DFT results

According to optPBE-vdW, a neutral Pd_Ag center in Ag1 Pd2 Sc1 in P4/mmm (32-atom simulation cell) has a DOS near EF (about ±0.4 eV) of 0.184 states/eV per atom. According to DFT-r2SCAN, the (11-20) face of Cu2 In1 Mg1 in P6_3/mmc (t_film = 10.9 Å) (remark: doubtful) has a DOS near EF (about ±0.2 eV) of 0.394 states/eV per atom. According to DFT-PBEsol, Te substituting for Nb in ferroelectric LiNbO3 in R3c (7.14% Te) has a total magnetization of the cell of 1 μ_B and a maximum site-projected spin moment of 0.142 μ_B. According to DFT-PBEsol, the (100) face of Al1 Ga2 Ru3 in Cmmm (t_film = 6.3 Å) has a workfunction of 4.77 eV. At the r²SCAN+rVV10 level, a neutral V_Sc center in Ag1 Ni1 Sc2 in P4/mmm (32-atom simulation cell) shows a DOS near EF (about ±0.4 eV) of 0.672 states/eV per atom. At the DFT-r2SCAN level, the (110) face of Au1 In1 Zr1 in F-43m (t_film = 6.8 Å) shows a workfunction of 4.17 eV. At the DFT-HSE06 level, the (110) surface of NaAuC2 in P4/mmm (10.5 Å film) shows a VBM depth below vacuum of 6.15 eV. At the DFT-HSE06 level, Bi2 F1 In1 O4 in C2/m shows an enthalpy of formation of -1.45 eV/atom. At the r²SCAN+rVV10 level, a neutral Fe_i center in iron tetrachloride in Cmmm (30-atom simulation cell) shows a largest displacement magnitude among host-lattice atoms of 0.450 angstrom. At the DFT-HSE06 level, the (001) face of Ge1 Pt1 Sb1 in P2_1/c (t_film = 5.8 Å) shows a DOS near EF (about ±0.2 eV) of 0.161 states/eV per atom. At the DFT-r2SCAN level, Cu7 Ge1 in Fm-3m (remark: doubtful) shows a DOS near EF (about ±0.4 eV) of 0.292 states/eV per atom. According to r²SCAN+D4, the (010) face of As1 Ga3 In1 N3 in Cm (t_film = 5.2 Å) has a conduction band minimum below the vacuum level of 4.58 eV.